Calculated properties

1. missing Si atom close to the Al2O3/Si(001) heterointerface, 3.0 Å into the Si from interface 2, the lower (001) face of Si against Al2O3, at a site bonded to 4 Si: HSE06 (remark: one site in one model; this method missed its lab check) isotropic Si-29 hyperfine coupling constant of the atom with the largest spin density, charge state -1 -332.8 MHz
2. Si on C's site near the interface of SiO2 on 4H-SiC(1-100), 1.9 Å into the 4H-SiC from interface 1, at a site bonded to 4 Si: HSE06 (remark: one site in one model; this method missed its lab check) isotropic Si-29 hyperfine coupling constant of the atom with the largest spin density, charge state +1 -7.2 MHz